[PBEsol] (101) NiRu₄Zr₅ surface [P4/mmm], d_slab = 9.5 Å: surface energy = 2.62 J/m²
[optB88-vdW] M-TaYO₄, substitutional Cu impurity at the Ta site, with 25% copper: total spin magnetic moment of the cell = 2 μB, maximum atom-resolved spin moment = 0.531 μB
[HSE06] Mg₄HgCd₃S₂Se₆ [Cm]: calculated bandgap energy = 1.82 eV
[PBEsol] (10-10) Ta₂Zr surface [P6₃/mmc], d_slab = 4.8 Å: surface energy = 2.19 J/m²
[HISS] (100) GaNi₄Ta surface [C2/m], d_slab = 8.5 Å: calculated bandgap energy = 0.00 eV
[HISS] (100) Ga₅P₂As₂Sb surface [C2], d_slab = 13.4 Å: calculated bandgap energy = 1.67 eV
[HSE06] Hf₃La₂O₉ [I23], substitutional Sc impurity at the Hf site, 1/6 substitution: calculated widest gap in the density of states around E_F = 3.253 eV, calculated occupied-unoccupied gap = 0.583 eV, total spin magnetic moment of the cell = 1 μB, maximum atom-resolved spin moment = 0.376 μB
[TM] TlMo2O2Cl7 [P-1], neutral Mo interstitial, 24-atom cell, from the pure elements (remark: doubtful: it includes the strain energy of another functional's geometry): defect formation enthalpy ΔH_f = 1.91 eV
[PBEsol] (11-20) Al₃Ag₃Co surface [R3m], d_slab = 4.3 Å: magnetization M = 0.18 μB per atom
[HSE06] (001) AlAuMgCa surface [C2/m], d_slab = 7.6 Å: WF = 3.23 eV
[DD-r²SCANH+SOC] ordered Ge₀.₂Si₀.₈C [C2]: calculated widest gap in the density of states around E_F = 1.522 eV, calculated occupied-unoccupied gap = 1.522 eV
[HSE06] HfPd2Cu [P4/mmm], (110) surface, 7.1 Å film: calculated bandgap energy = 0.00 eV
[PBEsol] AlScCu₂Se₄ [Fmm2]: CBM effective mass = 0.93 m₀
[HSE06] In₁₂MgCa₃ [P4/mmm], neutral interstitial Ca, simulation box of 32 atoms: density of states N(E) averaged over approximately E_F ± 0.4 eV = 0.394 states/eV per atom
[PET-OMAD-S (machine-learned potential)] AlPdPt₂ [Fmmm], neutral Pt monovacancy (12-fold site), 32-site supercell, all Δμ = 0 relative to the elemental phases (remark: doubtful): defect formation enthalpy ΔH_f = 1.72 eV
[MS-PBEl] FeZr₆Sb₂ [P31m]: density of states N(E) averaged over approximately E_F ± 0.4 eV = 0.958 states/eV per atom
[PBEsol] (100) AgAuMn surface [I4mm], d_slab = 6.6 Å: average nearest-neighbour interatomic distance = 2.671 angstrom, z_max − z_min of the slab's atomic positions = 5.019 angstrom, minimum interatomic distance = 2.627 angstrom
[HSE06] Pb₃MgS₂Se₂ [R3m], substitutional Ge impurity at the Pb site (next to 6 S), 1/12 substitution (remark: doubtful: it includes the strain energy of another functional's geometry): energy of substitution = 0.96 eV
[LDA] AlCu₅, (10-10) slab, ~8 Å slab cut parallel to {11-20} of the hexagonal parent structure, with Ag occupying the outermost Cu sites: WF = 4.60 eV
[r2SCAN] (100) Cr₇V surface [I4/mmm], d_slab = 10.0 Å: WF = 4.85 eV
[r2SCAN] (110) AgYSrSSe₂ surface [Cmcm], d_slab = 3.9 Å: surface energy = 0.72 J/m²
[DSH] Y3PO3 [P-1], neutral O interstitial, 28-atom cell: calculated widest gap in the density of states around E_F = 2.469 eV, calculated occupied-unoccupied gap = 2.469 eV
[vdW-DF-cx] (100) TaHfN surface [P4/nmm], d_slab = 4.9 Å: density of states N(E) averaged over approximately E_F ± 0.2 eV = 0.731 states/eV per atom
[HSEsol] Sn3O4 [P21/c], sheet, 2 layers: valence band maximum below the vacuum level = 5.57 eV